Simulation summary

Calculations on I-42d CdSnP2(100) on I-42d MgGeAs2(100), fit 2 with HSE06 (remark: not checked against measurements) yield an E_v(CdSnP2) - E_v(MgGeAs2) of -0.04 eV and an E_c(CdSnP2) - E_c(MgGeAs2) of -0.36 eV.

With r2SCAN+rVV10 with HSE06 band edges, we obtain for R3m InSe(0001) on Fm-3m Ar(111) an E_v(InSe) - E_v(Ar) of 5.23 eV and an E_c(InSe) - E_c(Ar) of -4.06 eV.

Calculations on the TlAgTe(001) [Pnma]/LaBO3(100) [Pnma] heterointerface with r2SCAN+rVV10 with HSE06 band edges yield an E_v(TlAgTe) - E_v(LaBO3) of 3.30 eV and an E_c(TlAgTe) - E_c(LaBO3) of -2.55 eV.

Calculations on the Zr2N2S(0001) [P63/mmc]/CrCl3(0001) [R-3] heterointerface with r2SCAN+rVV10 with HSE06 band edges yield an E_v(Zr2N2S) - E_v(CrCl3) of 2.84 eV and an E_c(Zr2N2S) - E_c(CrCl3) of 0.36 eV.

With r2SCAN+rVV10 with HSE06 band edges, we obtain for the GeTe(11-20) [R3m]/Ba2TiO4(10-1) [P21/c] heterointerface an E_v(GeTe) - E_v(Ba2TiO4) of 3.39 eV and an E_c(GeTe) - E_c(Ba2TiO4) of -1.67 eV.

Calculations on the CuBSe2(101) [I-42d]/ScAl3N4(010) [Cm] [wurtzite (11-20)] heterointerface with r2SCAN+rVV10 with HSE06 band edges yield an E_v(CuBSe2) - E_v(ScAl3N4) of 2.01 eV and an E_c(CuBSe2) - E_c(ScAl3N4) of -0.68 eV.

With r2SCAN+rVV10 with HSE06 band edges, we obtain for C2/m BiS2(110) on R3m MoS2(0001) an E_v(BiS2) - E_v(MoS2) of 0.34 eV.

Calculations on the CdSnP2(110) [I-42d]/AlInAs2(112) [P-4m2] [zincblende (110)] heterointerface, coincidence cell 2 with r2SCAN+rVV10 with HSE06 band edges (remark: not checked against measurements) yield an E_v(CdSnP2) - E_v(AlInAs2) of -0.18 eV and an E_c(CdSnP2) - E_c(AlInAs2) of -0.38 eV.

Calculations on the InP(110) [F-43m]/AlInAs2(112) [P-4m2] [zincblende (110)] heterointerface, coincidence cell 2 with r2SCAN+rVV10 (remark: not checked against measurements) yield an E_v(InP) - E_v(AlInAs2) of -0.19 eV and an E_c(InP) - E_c(AlInAs2) of -0.27 eV.

With r2SCAN+rVV10 with HSE06 band edges, we obtain for I41/amd TiO2(112) on I4/mmm BaO2(001) an E_v(TiO2) - E_v(BaO2) of -2.42 eV and an E_c(TiO2) - E_c(BaO2) of -2.69 eV.

Calculations on the CuInTe2(110) [I-42d]/CuI(110) [F-43m] heterointerface with HSE06 (remark: not checked against measurements) yield an E_v(CuInTe2) - E_v(CuI) of 0.45 eV and an E_c(CuInTe2) - E_c(CuI) of -1.26 eV.

With r2SCAN+rVV10, we obtain for the AlGaAs2(112) [P-4m2] [zincblende (110)]/CuAlSe2(110) [I-42d] heterointerface, coincidence cell 2 (remark: not checked against measurements) an E_v(AlGaAs2) - E_v(CuAlSe2) of 0.02 eV and an E_c(AlGaAs2) - E_c(CuAlSe2) of -0.13 eV.

Calculations on Pm-3m BaZrO3(110) on Fd-3m MgSc2S4(110) with r2SCAN+rVV10 with HSE06 band edges yield an E_v(BaZrO3) - E_v(MgSc2S4) of -1.90 eV and an E_c(BaZrO3) - E_c(MgSc2S4) of 0.18 eV.

With r2SCAN+rVV10 with HSE06 band edges, we obtain for F-43m InSb(110) on R-3c AlF3(01-12) an E_v(InSb) - E_v(AlF3) of 7.70 eV and an E_c(InSb) - E_c(AlF3) of -2.96 eV.

With r2SCAN+rVV10 with HSE06 band edges, we obtain for I-42d AgAlSe2(101) on P-4m2 InGaAs2(100) [zincblende (110)] an E_v(AgAlSe2) - E_v(InGaAs2) of -0.93 eV and an E_c(AgAlSe2) - E_c(InGaAs2) of 0.82 eV.

Calculations on the Cu2CdSnS4(001) [I-42m]/RbI(100) [Fm-3m] heterointerface with r2SCAN+rVV10 with HSE06 band edges yield an E_v(Cu2CdSnS4) - E_v(RbI) of 0.95 eV and an E_c(Cu2CdSnS4) - E_c(RbI) of -2.59 eV.